According to r2SCAN+rVV10, a Cl atom (bonded to 2 Hf of the surface) of reacted SOCl2 (split into ClOS (on Hf and O) and Cl (on Hf)) on bare monoclinic-phase HfO2 (-111) substrate (θ = 0.76 nm⁻²) (remark: other products may be lower) has a shortest bond length Cl-Hf (to the surface) of 2.63 Å, a longest bond length Cl-Hf (to the surface) of 3.05 Å and a height above the adsorbate-free surface's top heavy atom of 1.0 Å.